At the PET-MAD-S 1.6 (machine-learned potential) level, the Lu_{Pb} defect (site 2 of 2) in lead(II,IV) oxide [#55] (substitution level 1/12) shows a substitutional energy of -5.0 eV. According to PET-OMat-S (machine-learned potential), Ca6AlFeO2 [#225] has a volume of 23 Å^3/atom. At the DFT (r2SCAN) level, As substituting for Te (next to 6 Sn) in Sn4Ge2S3Te3 [Pm] (1 in 6) shows a substitutional energy of 0.4 eV. At the DFT (r2SCAN) level, HfW2MoSi7As [#38] (middle pair) shows an a-axis length of 6.521 Å, a b lattice parameter of 6.526 Å, a cell parameter along the c axis of 16.01 Å and a shortest As–As distance of 3.263 Å. According to mBEEF, potassium hydrogen sulfide(11-20) surface [#160] (4.9 Å thick) has a conduction band minimum below the vacuum level of 1.7 eV. According to SCAN+rVV10, the neutral P_{Ga} defect (site 3 of 3) in Ga3Al5N7P [#156] (relative to the pure elements, supercell of 48 atoms) (remark: doubtful: it includes the strain energy of another functional's geometry) has a formation enthalpy of 3.2 eV. According to TM, CuBiSeTe [#166] has an effective mass of electrons of 0.09 m₀. At the DFT-PBEsol level, Mg2NiCu(110) surface [#225] (6.5 Å thick) shows a DOS within ~0.2 eV of E_F of 0.501 states/eV per atom. According to hybrid DFT (HSE06), the neutral V_{Te} defect (site 2 of 2) in HgZnTe2 [#21] (relative to the pure elements, supercell of 24 atoms) (remark: doubtful: it includes the strain energy of another functional's geometry) has a formation enthalpy of 2.1 eV. According to WC, Pb substituting for Sb (site 1 of 2) in Sc8BiSb5 [I-4] (1 in 10) (remark: doubtful: it includes the strain energy of another functional's geometry) has a substitutional energy of 1.1 eV. According to WC, MgGa5AlN2P5 [#1] (large pair separation) (remark: doubtful: it includes the strain energy of another functional's geometry) has a pair association energy (negative favors association) of -1.040 eV. According to DFT (r2SCAN), Ti4Nb3Pt2 [#164] has an a-axis length of 4.450 Å and a cell parameter along the c axis of 8.497 Å.